First-principles data

Q: What does RPBE//r²SCAN+rVV10 give for the reaction HBr(g) → HBr(surface, split or whole) on initially bare InP(110), after adsorbing 4.1 HBr per nm² (1.47 nm² cell) (remark: r2SCAN+rVV10 missed its lab check on metals)?
A: The mean reaction energy between zero coverage and this coverage is -1.27 eV and the mean reaction energy between 2.0 nm⁻² and this coverage is -1.29 eV.

Task: estimate the scalar-relativistic LDA result for a free pair of neutral vanadium and yttrium atoms (lowest state found, referenced to the free atoms) (remark: not checked against measurements).
Answer: interaction energy at a separation of 0.6 Å 860.8 eV, interaction energy at a separation of 0.7 Å 511.9 eV, interaction energy at a separation of 0.8 Å 303.3 eV, interaction energy at a separation of 0.9 Å 181.4 eV, interaction energy at a separation of 1 Å 112.6 eV and interaction energy at a separation of 1.1 Å 69.19 eV

Q: What does rev-vdW-DF2 with HSE06 band edges give for Se on the Ge site (SeGe) in ordered Ge$_{0.25}$Si$_{0.75}$ in P-4m2 (chemically ordered alloy, elemental reservoirs (Δμ$_i$ = 0 for all species)) (remark: not checked against measurements)?
A: The defect formation energy at mid-gap is 1.11 eV and the q minimizing the formation energy E$_f$(q) at E$_F$ = E$_g$/2 above the VBM is 1 e.

Task: estimate the RPBE//rev-vdW-DF2 result for the reaction CH3NCH* → CH3N* + CH* on Co(0001) (remark: not checked against measurements).
Answer: reaction energy with each species adsorbed separately -0.27 eV

Task: estimate the r²SCAN ΔSCF on r²SCAN+rVV10 geometries result for a C atom (in C2HF3O2; bonded to 3 F and C) of reacted CF3COOH (inserted into a surface Si-Si bond) on 2×1-reconstructed Si(100) slab with both atoms of every dimer singly H-terminated (adsorbate coverage of 0.85 per nm²) (remark: not checked against measurements; other products may be lower).
Answer: C 1s BE shift due to initial-state effects (ref. C bound to 3 F and C in CF$_3$COOH vapour) -0.53 eV

Q: What does optB88-vdW//r²SCAN+rVV10 give for the reaction N-H* + HfCp2Cl2 → N-Hf(C5H5)2Cl* + HCl (HfCp2Cl2 = dichlorobis(cyclopentadienyl)hafnium) at a full inhibitor layer of acetic acid (bound by AcOH + NH2* → C2H3O2* + NH3; 4.3 per nm²) on amorphous Si3N4 with 4.3 NH2 and 4.3 NH per nm² (1.16 nm² cell) (remark: not checked against measurements; a higher saddle may lie on the way; a spectator ligand has slipped on or left its metal; its edge-sharing tetrahedra may be unusually reactive; one patch of a glass that a learned potential made; the slab has a lower form)?
A: The transition-state energy relative to the separated reactants is 2.56 eV, the activation barrier from the adsorbed state is 3.68 eV and the ΔE‡ shift of the TS level by the inhibitor (inhibited − uninhibited, best site on each) is 2.69 eV.

Task: estimate the rev-vdW-DF2 result for MoF$_4$/Mo(321) (remark: this method missed its lab check on binding energies; some starts fell apart, so it may be short-lived).
Answer: free energy of adsorption with harmonic vibrational contributions at 200 °C and 10 Pa -3.73 eV, free energy of adsorption with harmonic vibrational contributions at 300 °C and 10 Pa -3.43 eV and free energy of adsorption with harmonic vibrational contributions at 400 °C and 10 Pa -3.12 eV

Task: estimate the LC-ωPBE-D3(BJ)/SMD//B3LYP-D4 result for aqueous-phase Ge–H bond cleavage by H2O in a GeH(GeH$_3$)(OH)–H cluster representing germanium (direct reaction in pure water with 3 more waters included explicitly, no intermediate adduct) (remark: this method missed its lab check; ωB97M-V's barriers for Ge and SiGe are far above those from measured etch rates).
Answer: overall free-energy barrier ΔG‡ (25 °C, largest climb from the reactants or any earlier minimum) 163.3 kJ mol⁻¹ and log10 k (Eyring, per bond, k in s⁻¹, 25 °C, pure water) -15.8

Q: What does r²SCAN+rVV10 give for one Kr atom in a-BN with sp² hybridization (diffusion bottleneck of a single cell, in an B9N9 ring, centered 2.07 Å from the closest atom of the guest-free glass, closest contact d(Kr–N) = 2.60 Å) (remark: not checked against measurements; the glass is a bond-switching model; bonds of the glass change)?
A: The activation energy for permeation, from the gas phase to the top of the easiest path through the glass is 2.08 eV, the diffusion barrier (highest point on the lowest-barrier path through the glass, relative to the lowest-energy site) is 2.05 eV and the ZPVE contribution to the permeation energy barrier is 0.02 eV.

Q: What does LAK on r²SCAN geometries give for a Zn atom (neighbours O at 2.00, 2.01, 2.03, 2.31, 2.33 and 2.45 Å; nearest metal Zn at 2.81 Å; 4.63 Å from the defect) at an O vacancy (charge +1; the missing O was bonded to 2 In and 1 Zn; nearest metals Zn at 1.7 Å, In at 1.8 Å, In at 2.3 Å, In at 3.3 Å and Zn at 3.6 Å) in amorphous oxide of In and Zn in the atomic ratio 1:2 (remark: not checked against measurements; a learned potential made the glass; the isotropic part lacks core polarization; this form is never the stable one in HSE06)?
A: The isotropic ⁶⁷Zn hyperfine coupling constant is 5.6 MHz, the ⁶⁷Zn hyperfine coupling A$_{xx}$ (smallest-magnitude principal value) is 5.1 MHz, the intermediate-magnitude principal value of the ⁶⁷Zn hyperfine tensor is 5.2 MHz and the largest-magnitude principal value of the ⁶⁷Zn hyperfine tensor is 6.5 MHz.

Task: estimate the rev-vdW-DF2 result for the band of the Si-H stretch of SiH3 bonded to Si (the lower in wavenumber of 2 such; one mode per cell) at the reacting site after the step Si2H6(g) → Si2H5* + H* (at the two atoms of one dimer (bare Si and bare Si)) on clean Si0.25Ge0.75(001)-2×1 (2.5 nm² supercell) (remark: the product may have lower forms).
Answer: average length of the bonds undergoing the stretching vibration 1.525 Å

Task: estimate the r²SCAN+rVV10 result for HCl-adsorbed MgO(100) (surface density 2.8 HCl nm⁻², no preadsorbed species) (surface unit cell of 1.41 nm²) (remark: a rebuilt layer, which a real surface needn't reach).
Answer: mean net atomic charge (Bader) of added H with 1 O neighbours 0.59 e and mean H-O bond distance for added H coordinated to 1 O 0.976 Å

Q: What does HSE06 on r²SCAN+rVV10 geometries give for antipolar orthorhombic Pbca Hf$_{0.5}$Zr$_{0.5}$O$_2$ with cation fractions of 12.5% gallium and 12.5% niobium (zero pressure, one Hf$_{12}$Zr$_{12}$Ga$_4$Nb$_4$O$_{64}$ SQS) (remark: not checked against measurements)?
A: The energy relative to the polar o-phase (Pca2_1) is 30.8 meV per formula unit.

Task: estimate the detailed balance with unit sticking on RPBE//rev-vdW-DF2 result for Br adatom on Hf/N-terminated HfN(100) (remark: the same calculation in rev-vdW-DF2 missed its lab check on binding energies; the program warned about an electronic state).
Answer: log₁₀ of the desorption rate coefficient in s⁻¹ at 200 °C -27.6, log₁₀ of the desorption rate coefficient in s⁻¹ at 300 °C -20.4 and log₁₀ of the desorption rate coefficient in s⁻¹ at 400 °C -15.3

Task: estimate the r2SCAN meta-GGA result for Cr on In's site in bixbyite In2O3 in Ia-3 (in its lowest form at each charge) (remark: not checked against measurements).
Answer: relaxation volume ΔV$_{rel}$ of the +2 charge state, Fermi energy at the valence band edge -6.9 Å³ and V$_{rel}$ (q = +2, E$_F$ = CBM) 3.9 Å³

Task: estimate the ωB97X-D3(BJ) result for gaseous Al(OOSi(OSiH3)3)(CH3CH(CH3)O)(CH3).
Answer: μ$_{tot}$ 2.98 D

Task: estimate the r2SCAN meta-GGA result for the 12 O atoms (those within 4 Å of the defect) at interstitial H (charge -1; as H on metal; nearest metals In at 1.8 Å, Zn at 1.9 Å, In at 2.3 Å, Ga at 2.5 Å and Zn at 3.4 Å) in amorphous In-Ga-Zn oxide (In:Ga:Zn = 5:1:3) (remark: not checked against measurements; a learned potential made the glass; usually not the lowest form at this charge; without the cell's charged background, about 0.2 eV higher per unit of positive charge).
Answer: average initial-state O 1s core-level binding energy shift relative to the same atoms in the defect-free structure -0.15 eV

Q: What does r2SCAN meta-GGA give for the Σ9 (221)[1-10] symmetric tilt grain boundary in CsCl-type NiAl (remark: a lower structure may exist)?
A: The radius of the largest interstitial hole, to the nearest nucleus is 2.11 Å.

Task: estimate the r²SCAN ΔSCF on r²SCAN+rVV10 geometries result for a C atom (in C2H7Si; bonded to 3 H and Si; one of 2 alike) of reacted SiHMe3 (split into C2H7Si (on Al and O) and CH3 (on Al)) on clean α-Al$_2$O$_3$(0001) (adsorbate coverage of 0.73 per nm²) (remark: its lab check passed, but had no case like this; other products may be lower).
Answer: C 1s core-level binding energy (CLBE, from the surface's pre-adsorption vacuum level, aligned to one measured peak) 289.34 eV

Task: estimate the rev-vdW-DF2 result for the step from cyclo[CCH(O)CH$_2$CH$_2$CHCHCH$_2$CH$_2$]* and O* (initial state) to cyclo[CCH(O)CH$_2$CH$_2$CCHCH$_2$CH$_2$]* and OH* (final state) on the Ir(111) facet.
Answer: breaking C-H bond distance at the TS 1.38 Å, d(H–O) at the transition state for the incipient bond 1.31 Å, absolute value of the transition-state imaginary frequency, frozen slab 1600 cm^-1, Bader charge on the adsorbate in the transition state (net) -1.18 e and E$_{ZPE}$(TS) − E$_{ZPE}$(IS) -0.16 eV

Q: What does HSE06 ΔSCF on r²SCAN+rVV10 geometries give for a C atom (bonded to 2 H, O and C) of intact adsorbed EtOH on bare monoclinic HfO2(001) (coverage 0.95 per nm²) (remark: its lab check passed, but had no case like this; the surface is metastable, as it has a lower form; at best metastable, as a reacted form is lower)?
A: The C 1s core-level binding energy (CLBE, from the surface's pre-adsorption vacuum level, aligned to one measured peak) is 292.68 eV.

Q: What does r2SCAN meta-GGA give for Rh on the Ga site (RhGa) in β-Ga$_2$O$_3$ in C2/m (4i Wyckoff site, 6 O neighbours, mean distance 2.00 Å)?
A: The Rh–O nearest-neighbour bond length for charge +2 is 1.93 Å, the distance of the Rh atom from the lattice site, charge +2 is 0.04 Å, the Rh–O nearest-neighbour bond length for charge +1 is 1.95 Å, the distance of the Rh atom from the lattice site, charge +1 is 0.06 Å, the Rh–O nearest-neighbour bond length for charge 0 is 2.03 Å and the distance of the Rh atom from the lattice site, charge 0 is 0.09 Å.

Task: estimate the LDA on r²SCAN+rVV10 geometries result for an unsupported (001) nanosheet comprising 6 cationic layers of m-ZrO$_2$ (P21/c) (H$_2$O coverage of 4 per 27 Å² on each side) (remark: the same calculation in r2SCAN+rVV10 missed its lab check).
Answer: E$_{surf}$ (mean of both faces, relative to the crystal and free H2O at 0 K) -1.72 J/m^2 and reaction energy per H$_2$O taken up by the bare film (negative if exothermic) -1.489 eV

Task: estimate the HSE06 hybrid DFT result for H in an interstitial position paired with As on the Si site (H$_{i}$–As$_{Si}$) in alpha-quartz O$_2$Si in P3$_2$21 (net spin moment: 0 μB for charge +2, 1 μB for charge +1) (remark: it has rearranged away from the named sites; one charge is never the lowest (negative U); the pair isn't bound at some charges; such values missed their lab check).
Answer: lattice relaxation energy in charge state +2, starting from the relaxed structure of charge state +1 3.35 eV and lattice relaxation energy in charge state +1, starting from the relaxed structure of charge state +2 3.09 eV

Q: What does PBE0-D3(BJ)//ωB97X-D3(BJ) give for the gas-phase dissociative ionization e⁻ + Nb(NtBu)(NEt2) → Nb(NtBu) + NEt2⁺ (rearranged) + 2 e⁻ (remark: not checked against measurements; a ground state's spin is unsure)?
A: The 0 K thermochemical limit for the reaction is 8.32 eV.

Q: What does r²SCAN+rVV10//rev-vdW-DF2 give for C$_2$H$_6$(ads) → C$_2$H$_5$(ads) + H(ads) on hexagonal MoSi$_2$(10-11) (Si termination) (remark: the same calculation in rev-vdW-DF2 missed its lab check)?
A: The intrinsic activation energy of the surface step, from the adsorbed reactant is 1.41 eV and the E$_{TS}$ − E(gas-phase reactant) is 1.16 eV.

Task: estimate the PBEsol on r²SCAN geometries result for an extra barium atom in organosilicate glass (SiCOH) in which every Si bears one methyl group (Fermi level in the centre of the gap) (remark: not checked against measurements; the glass is a bond-switching model).
Answer: charge state with the lowest formation energy 2 e

Task: estimate the LAK + defect scattering theory result for substitutional C (C_Al) in the off-centre configuration in Al$_3$Ir in P6$_3$/mmc (Al 2b site) (remark: not checked against measurements; the lattice has imaginary phonons in one or more functionals; a host atom left its site as it relaxed; may depend on the cell's size).
Answer: average residual resistivity per at.% over crystal directions, dilute limit 60.1 μΩ cm per at.%

Q: What does r²SCAN+rVV10 give for (Sr, Ge)-codoped w-GaN with Sr on 16.7% and Ge on 16.7% of cation sites (unstressed single-domain crystal, disorder represented by a single Ga$_{32}$Sr$_8$Ge$_8$N$_{48}$ quasirandom cell) (remark: linear only in small strains; functionals disagree widely)?
A: The clamped-ion piezoelectric coefficient e33 is -0.79 C m⁻² and the ion-relaxation contribution to e33 is 0.00 C m⁻².

Q: What does RPBE ΔSCF on r²SCAN+rVV10 geometries give for a surface Co atom (bonded to 7 Si, and to Hf of the adsorbate; 0.6 Å below the adsorbate-free surface's top heavy atom; one of 3 alike) beside intact adsorbed Hf(NMe2)4 on clean CoSi$_2$(111) surface with Si–Co–Si trilayer termination (adsorbate coverage of 0.91 per nm²) (remark: its lab check passed, but had no case like this; its calibration, in a metal, may not carry over)?
A: The Fermi-referenced Co 2p3/2 XPS binding energy calibrated to a single measured peak is 778.44 eV.

Task: estimate the LAK + a wind-force scattering model result for the hop of a single Mo impurity into an adjacent Al vacancy in Al in Fm-3m (jump distance 2.83 Å, fractional displacement (0, 0.5, 0.5)) (remark: the same calculation in r2SCAN missed its lab check).
Answer: wind effective charge–resistivity product K for current along the hop direction (negative if the atom is pushed with the electrons) -1540 μΩ cm

Q: What does r²SCAN+rVV10 give for a full inhibitor layer of phenol (bound by phenol → C6H5O* + ½ H2) on bare Cu(111) (1.48 nm² cell, 4.7 molecules per nm²) (remark: this method missed its lab check on layers' densities and losses; the full layer is bonded otherwise than a lone molecule)?
A: The mean energy of reaction per molecule is -0.72 eV and the reaction energy for reinstating the most weakly bound molecule in the layer is -0.83 eV.